First-principles data

## amorphous indium gallium zinc oxide with an atomic ratio of In:Ga:Zn = 3:2:1, In atom (bonded to 5 O; 2.45 Å from the defect) at interstitial H (charge +1; as a hydroxyl; nearest metals Zn at 2.3 Å, In at 2.4 Å, In at 2.6 Å, In at 2.7 Å and In at 3.5 Å)
HSE06 on r²SCAN geometries results
remark: such values missed their lab check, which had only other elements; a learned potential made the glass
quadrupole coupling C_Q of ¹¹⁵In: 165 MHz

## amorphous In2O3, In atom (with a share of the trapped electrons; neighbours O at 2.12, 2.17 and 2.19 Å; nearest metal In at 3.19 Å; 2.94 Å from the defect) at interstitial H (charge -1; as a hydroxyl; nearest metals In at 2.6 Å, In at 2.7 Å, In at 2.7 Å, In at 2.9 Å and In at 3.5 Å)
LAK on r²SCAN geometries results
remark: such values missed their lab check, which had only other elements; a learned potential made the glass; it may ionize in a larger cell; metals trap two of the electrons, and in HSE06 such forms are almost never as stable as charge +1; includes a lasting rearrangement of the glass
quadrupole coupling C_Q of ¹¹⁵In: 251 MHz
field-gradient asymmetry η: 0.18

## amorphous InZnO_x (In/Zn = 5/1), In atom (bonded to 5 O; to 6 O without the defect; 2.36 Å from the defect) at an O vacancy holding two H (charge 0; as two H on metals; the missing O was bonded to 3 In; nearest metals In at 1.8 Å, In at 2.3 Å, In at 2.4 Å, In at 3.1 Å and In at 3.3 Å)
DFT (r2SCAN) results
remark: such values missed their lab check, which had only other elements; a learned potential made the glass
quadrupole coupling C_Q of ¹¹⁵In: 95 MHz
field-gradient asymmetry η: 0.89

## amorphous InZnO_x (In/Zn = 2/1), In atom (bonded to 4 O at 2.03 to 2.10 Å), quenched sample no. 6, free of defects
r²SCAN with semicore states results
remark: such values missed their lab check, which had only other elements; a learned potential made the glass
quadrupole coupling C_Q of ¹¹⁵In: 174 MHz

## amorphous indium gallium zinc oxide with an atomic ratio of In:Ga:Zn = 2:1:3, In atom (with a share of the trapped electrons; neighbours O at 2.07, 2.24, 2.24 and 2.61 Å; nearest metal Zn at 2.80 Å; 2.66 Å from the defect) at interstitial H (charge -1; as a hydroxyl; nearest metals Zn at 2.5 Å, In at 2.7 Å, Zn at 2.7 Å, Zn at 2.8 Å and In at 3.1 Å)
HSE06 on r²SCAN geometries results
remark: such values missed their lab check, which had only other elements; a learned potential made the glass; metals trap two of the electrons, and in HSE06 such forms are almost never as stable as charge +1; includes a lasting rearrangement of the glass
quadrupole coupling C_Q of ¹¹⁵In: -407 MHz
field-gradient asymmetry η: 0.13

## amorphous In-Ga oxide (In:Ga = 2:1), In atom (bonded to 5 O at 2.07 to 2.33 Å), defect-free, quenched sample 8
LAK on r²SCAN geometries results
remark: such values missed their lab check, which had only other elements; a learned potential made the glass
quadrupole coupling C_Q of ¹¹⁵In: 375 MHz

## amorphous indium gallium zinc oxide with an atomic ratio of In:Ga:Zn = 2:1:1, In atom (bonded to 4 O; 3.95 Å from the defect) at an O vacancy holding two H (charge 0; as two H on metals; the missing O was bonded to 3 In; nearest metals In at 1.9 Å, In at 2.1 Å, In at 2.3 Å, In at 3.1 Å and Ga at 3.4 Å)
DFT (r2SCAN) results
remark: such values missed their lab check, which had only other elements; a learned potential made the glass
quadrupole coupling C_Q of ¹¹⁵In: 132 MHz
field-gradient asymmetry η: 0.55

## non-crystalline InGaZnO₄ formed by cooling at 270 kelvin per picosecond, In atom (bonded to 6 O; 3.84 Å from the defect) at interstitial H (charge +1; as a hydroxyl; nearest metals Ga at 2.4 Å, Zn at 2.5 Å, Ga at 3.2 Å, Ga at 3.3 Å and In at 3.4 Å)
HSE06 on r²SCAN geometries results
remark: such values missed their lab check, which had only other elements; a learned potential made the glass
quadrupole coupling C_Q of ¹¹⁵In: -187 MHz

## amorphous In-Ga-Zn oxide (In:Ga:Zn = 10:1:1), In atom (with a share of the trapped electrons; neighbours O at 2.16, 2.19, 2.27 and 2.32 Å; nearest metal In at 2.99 Å; 2.04 Å from the defect) at an O vacancy holding one H (charge -1; as H on metal; the missing O was bonded to 4 In; nearest metals In at 2.0 Å, In at 2.0 Å, In at 2.5 Å, In at 2.5 Å and Zn at 3.4 Å)
DFT (r2SCAN) results
remark: such values missed their lab check, which had only other elements; a learned potential made the glass; it may ionize in a larger cell; metals trap two of the electrons, and in HSE06 such forms are almost never as stable as charge +1
quadrupole coupling C_Q of ¹¹⁵In: -190 MHz
field-gradient asymmetry η: 0.35

## amorphous InZnO_x (In/Zn = 1/5), In atom (with a share of the trapped electrons; neighbours O at 2.13, 2.20, 2.24, 2.39 and 2.42 Å; nearest metal Zn at 2.60 Å; 3.0 Å from the defect) at interstitial H (charge -1; as a hydroxyl; nearest metals Zn at 2.5 Å, Zn at 2.5 Å, Zn at 2.6 Å, Zn at 2.7 Å and In at 2.9 Å)
HSE06 on r²SCAN geometries results
remark: such values missed their lab check, which had only other elements; a learned potential made the glass; it may ionize in a larger cell; metals trap two of the electrons, and in HSE06 such forms are almost never as stable as charge +1; includes a lasting rearrangement of the glass
quadrupole coupling C_Q of ¹¹⁵In: -248 MHz
field-gradient asymmetry η: 0.36

## amorphous In-Ga-Zn oxide (In:Ga:Zn = 3:1:1), In atom (bonded to 6 O; 3.97 Å from the defect) at an O vacancy (charge +2; the missing O was bonded to 4 In; nearest metals In at 2.2 Å, In at 2.4 Å, In at 2.5 Å, In at 2.8 Å and Zn at 3.3 Å)
LAK on r²SCAN geometries results
remark: such values missed their lab check, which had only other elements; a learned potential made the glass; includes a lasting rearrangement of the glass
quadrupole coupling C_Q of ¹¹⁵In: 97 MHz

## amorphous InGaO_x (In/Ga = 1/1), In atom (bonded to 5 O; 3.53 Å from the defect) at an O vacancy holding one H (charge +1; as H on metal; the missing O was bonded to 1 In and 2 Ga; nearest metals Ga at 1.6 Å, In at 2.1 Å, Ga at 2.1 Å, In at 3.5 Å and Ga at 3.7 Å)
HSE06 on r²SCAN geometries results
remark: such values missed their lab check, which had only other elements; a learned potential made the glass
quadrupole coupling C_Q of ¹¹⁵In: -279 MHz

## amorphous indium gallium zinc oxide with an atomic ratio of In:Ga:Zn = 5:1:6, In atom (bonded to 6 O; 3.74 Å from the defect) at an O vacancy holding one H (charge -1; as H on metal; the missing O was bonded to 4 In; nearest metals In at 1.5 Å, In at 2.1 Å, In at 2.2 Å, In at 2.5 Å and Zn at 3.7 Å)
LAK on r²SCAN geometries results
remark: such values missed their lab check, which had only other elements; a learned potential made the glass; it may ionize in a larger cell; metals trap two of the electrons, and in HSE06 such forms are almost never as stable as charge +1
quadrupole coupling C_Q of ¹¹⁵In: 257 MHz

## amorphous In-Ga oxide (In:Ga = 1:2), In atom (bonded to 5 O; 3.07 Å from the defect) at interstitial H (charge -1; as a hydroxyl; nearest metals In at 2.5 Å, In at 2.5 Å, In at 2.5 Å, Ga at 2.9 Å and Ga at 3.1 Å)
HSE06 on r²SCAN geometries results
remark: such values missed their lab check, which had only other elements; a learned potential made the glass; metals trap two of the electrons, and in HSE06 such forms are almost never as stable as charge +1; includes a lasting rearrangement of the glass
quadrupole coupling C_Q of ¹¹⁵In: -266 MHz

## amorphous indium gallium zinc oxide with an atomic ratio of In:Ga:Zn = 1:4:1, In atom (bonded to 6 O at 2.11 to 2.48 Å), quenched sample no. 7, free of defects
r²SCAN with semicore states results
remark: such values missed their lab check, which had only other elements; a learned potential made the glass
quadrupole coupling C_Q of ¹¹⁵In: 218 MHz

## amorphous In-Ga-Zn oxide (In:Ga:Zn = 2:3:1), In atom (bonded to 6 O; 2.58 Å from the defect) at interstitial H (charge -1; as a hydroxyl; nearest metals Ga at 2.4 Å, Ga at 2.5 Å, In at 2.6 Å, Ga at 2.8 Å and In at 3.2 Å)
HSE06 on r²SCAN geometries results
remark: such values missed their lab check, which had only other elements; a learned potential made the glass; the structure isn't a minimum in HSE06; metals trap two of the electrons, and in HSE06 such forms are almost never as stable as charge +1
quadrupole coupling C_Q of ¹¹⁵In: 137 MHz

## amorphous indium gallium zinc oxide with an atomic ratio of In:Ga:Zn = 4:1:1, In atom (bonded to 5 O; to 6 O without the defect; 2.49 Å from the defect) at an O vacancy (charge +2; the missing O was bonded to 2 In, 1 Ga and 1 Zn; nearest metals Zn at 2.2 Å, Ga at 2.3 Å, In at 2.5 Å, In at 2.5 Å and Ga at 3.2 Å)
LAK on r²SCAN geometries results
remark: such values missed their lab check, which had only other elements; a learned potential made the glass; includes a lasting rearrangement of the glass; the sign means little, as η is near 1
quadrupole coupling C_Q of ¹¹⁵In: 116 MHz

## amorphous In-Ga-Zn oxide (In:Ga:Zn = 2:1:2), In atom (bonded to 5 O; 2.54 Å from the defect) at interstitial H (charge +1; as a hydroxyl; nearest metals Zn at 2.4 Å, Zn at 2.4 Å, In at 2.5 Å, In at 2.6 Å and Ga at 2.7 Å)
LAK on r²SCAN geometries results
remark: such values missed their lab check, which had only other elements; a learned potential made the glass
quadrupole coupling C_Q of ¹¹⁵In: 212 MHz

## amorphous indium gallium zinc oxide with an atomic ratio of In:Ga:Zn = 5:1:3, In atom (bonded to 5 O at 2.07 to 2.20 Å), quenched sample no. 5, free of defects
r²SCAN with semicore states results
remark: such values missed their lab check, which had only other elements; a learned potential made the glass
quadrupole coupling C_Q of ¹¹⁵In: -198 MHz

## amorphous indium gallium zinc oxide with an atomic ratio of In:Ga:Zn = 1:2:1, In atom (bonded to 5 O; 3.58 Å from the defect) at an O vacancy (charge 0; the missing O was bonded to 1 In and 2 Ga; nearest metals Ga at 1.5 Å, Ga at 1.6 Å, In at 2.3 Å, Zn at 2.9 Å and Zn at 2.9 Å)
LAK on r²SCAN geometries results
remark: such values missed their lab check, which had only other elements; a learned potential made the glass
quadrupole coupling C_Q of ¹¹⁵In: 274 MHz

## amorphous InZnO_x (In/Zn = 1/1), In atom (with a share of the trapped electrons; neighbours O at 2.16, 2.26, 2.27, 2.29 and 2.29 Å; nearest metal Zn at 3.13 Å; 1.96 Å from the defect) at an O vacancy (charge 0; the missing O was bonded to 3 In; nearest metals In at 2.0 Å, In at 2.3 Å, In at 2.6 Å, Zn at 3.2 Å and Zn at 3.3 Å)
HSE06 on r²SCAN geometries results
remark: such values missed their lab check, which had only other elements; a learned potential made the glass; it may ionize in a larger cell
quadrupole coupling C_Q of ¹¹⁵In: -95 MHz
field-gradient asymmetry η: 0.21

## amorphous In-Zn oxide (In:Zn = 1:3), In atom (bonded to 5 O at 2.10 to 2.24 Å), defect-free, quenched sample 6
r²SCAN with semicore states results
remark: such values missed their lab check, which had only other elements; a learned potential made the glass
quadrupole coupling C_Q of ¹¹⁵In: 96 MHz

## amorphous In-Zn oxide (In:Zn = 1:2), In atom (bonded to 6 O; 3.68 Å from the defect) at an O vacancy (charge 0; the missing O was bonded to 1 In and 3 Zn; nearest metals Zn at 1.6 Å, In at 1.6 Å, Zn at 2.2 Å, Zn at 2.8 Å and In at 3.3 Å)
LAK on r²SCAN geometries results
remark: such values missed their lab check, which had only other elements; a learned potential made the glass; it may ionize in a larger cell
quadrupole coupling C_Q of ¹¹⁵In: -100 MHz